Simulation summary

Crystal	System	Functional	Remark	Initial-state chemical shift of the O 1s binding energy from its mean in the defect-free film [eV]	O 1s binding energy shift in the initial-state approximation, relative to the same atom without the defect [eV]
a-InGaZnO4	O atom (bonded to 2 In and 1 Ga; 3.43 Å from the defect) at interstitial H (charge -1; as H on metal; nearest metals In at 1.9 Å, In at 2.0 Å, Ga at 3.2 Å, Ga at 3.3 Å and Ga at 3.4 Å)	r2SCAN	not checked against measurements; a learned potential made the glass; usually not the lowest form at this charge; includes a lasting rearrangement of the glass; without the cell's charged background, about 0.2 eV higher per unit of positive charge; with the core hole its sign may differ	-0.28	0.10
amorphous oxide with a metal composition of In:Ga:Zn = 1:3:2	O atom (bonded to 1 In, 2 Ga and 1 Zn; 3.59 Å from the defect) at an O vacancy holding one H (charge +1; as H on metal; the missing O was bonded to 2 In, 1 Ga and 1 Zn; nearest metals In at 2.1 Å, In at 2.2 Å, Ga at 2.2 Å, Zn at 2.6 Å and Zn at 3.6 Å)	r2SCAN	not checked against measurements; a learned potential made the glass; without the cell's charged background, about 0.2 eV higher per unit of positive charge; with the core hole its sign may differ	0.23	0.02
amorphous oxide with a metal composition of In:Ga:Zn = 1:1:4	O atom (bonded to 2 In, 1 Ga and 1 Zn; 2.59 Å from the defect) at interstitial H (charge +1; as a hydroxyl; nearest metals Zn at 2.4 Å, Zn at 2.4 Å, Zn at 2.5 Å, Zn at 2.7 Å and Zn at 2.8 Å)	r2SCAN	not checked against measurements; a learned potential made the glass; without the cell's charged background, about 0.2 eV higher per unit of positive charge; with the core hole its sign may differ	-0.36	-0.01
amorphous oxide with a metal composition of In:Ga:Zn = 2:1:1	O atom (neighbours Ga at 1.98 Å (which has 4 O), In at 2.12 Å (5 O), Zn at 2.15 Å (5 O), In at 2.19 Å (6 O); 3.67 Å from the defect) at interstitial H (charge -1; as H on metal; nearest metals Ga at 1.8 Å, In at 2.0 Å, Zn at 2.5 Å, In at 3.1 Å and Ga at 3.2 Å)	r2SCAN	not checked against measurements; a learned potential made the glass; usually not the lowest form at this charge; without the cell's charged background, about 0.2 eV higher per unit of positive charge; with the core hole its sign may differ	0.02	-0.48